DFT results

Crystal & Symmetry & Functional & Formation energy [eV/atom] \\
\hline
Ga₅AlN₃As₃ & P3m1 & GGA-PBEsol & -0.20 \\